First-principles data

- TaPd2 intermetallic (No. 71), (001) biaxial strain, ε = +3.6%: optPBE-vdW average electron speed at the Fermi level 4.665 10⁵ m/s, E(ε) − E(0) 41.98 meV/atom, average in-plane normal stress (+ tensile, − compressive) 11.14 GPa
- CaSrNCl (No. 166): revTPSS volume 21.1 Å3/atom
- AgScSO5 (C2/c): r2SCAN+D3(BJ)-ATM relative permittivity ε_r (electronic contribution, averaged over directions) 3.427, mean long-wavelength refractive index 1.851
- TaMo2 intermetallic (No. 63): DFT-PBEsol volume 16.0 Å3/atom